According to transition-state theory on ωB97M-V//r2SCAN+rVV10, the reaction O-H* + HfCl4 → O-HfCl3* + HCl at a full inhibitor layer of 1,3-dimethylimidazol-2-ylidene (bound by IMe + H* → C5H9N2*; 0.7 per nm²) on amorphous SiO2 with 4.1 OH per nm² (1.45 nm² cell, gas at 10 Pa) (remark: not checked against measurements; one patch of a glass that a learned potential made; the slab has a lower form; with estimated vibrations) has an Arrhenius activation energy referenced to the adsorbed state at 250 °C of 0.90 eV, a log10 of the rate constant from the adsorbed state in s⁻¹ at 250 °C of 4.4, a log10 of the rate constant of the reverse reaction in s⁻¹ at 250 °C of 8.9, a kB T² d ln k_des/dT for the gaseous product at 250 °C of 0.29 eV, a lg(k_des/s⁻¹) for gaseous product desorption, T = 250 °C of 12.9 and a log10 of the reactive sticking coefficient at 250 °C of 0.0.
According to transition-state theory on rev-vdW-DF2//r2SCAN+rVV10, the reaction pyrrole → NC4H4* + H* (by N-H scission, opening one of the surface's Si-N bonds) on a-Si3N4 with 4.3 NH2/nm² and 4.3 NH/nm² (at a gas pressure of 10 Pa, in a 1.16 nm² simulation cell) (remark: this method missed its lab check on sticking probabilities; a lower path may exist; its edge-sharing tetrahedra may be unusually reactive; one patch of a glass that a learned potential made; the slab has a lower form) has an Arrhenius activation energy referenced to the adsorbed state at 250 °C of 1.40 eV, a log10 of the rate constant from the adsorbed state in s⁻¹ at 250 °C of -0.8, a log10 of the rate constant of the reverse reaction in s⁻¹ at 250 °C of 1.4 and a log10 of the forward rate per site in s⁻¹ at 250 °C, ignoring the reverse reaction of -6.7.
At the transition-state theory on rev-vdW-DF2//r2SCAN+rVV10 level, the reaction HfCp(NMe2)3 → C11H22HfN3* + H* (by C-H scission; HfCp(NMe2)3 = (cyclopentadienyl)tris(dimethylamido)hafnium) on clean (110) surface of tungsten (at a gas pressure of 10 Pa, in a 1.13 nm² simulation cell) (remark: this method missed its lab check on sticking probabilities; crowded by its periodic images; the adsorbed molecule has a nearly broken bond) shows an Arrhenius activation energy referenced to the adsorbed state at 250 °C of 0.81 eV and a log10 of the rate constant from the adsorbed state in s⁻¹ at 250 °C of 3.0.
According to transition-state theory on r2SCAN+rVV10, the reaction Hf(NMe2)4 → C8H23HfN4* + H* (by C-H scission; Hf(NMe2)4 = tetrakis(dimethylamido)hafnium) at a full inhibitor layer of 1-hexyne (bound by BuCCH → C6H9* + ½ H2; 6.3 per nm²), less one molecule per cell, on bare Ru(0001) (1.57 nm² cell, gas at 10 Pa) (remark: not checked against measurements; from a constrained structure, not a true saddle; with estimated vibrations) has an Arrhenius activation energy referenced to the adsorbed state at 250 °C of 3.59 eV, a log10 A (s⁻¹), reaction from the adsorbed state, 250 °C of 8.6, a log10 of the rate constant from the adsorbed state in s⁻¹ at 250 °C of -25.9 and a log10 of the reactive sticking coefficient at 250 °C of -40.3.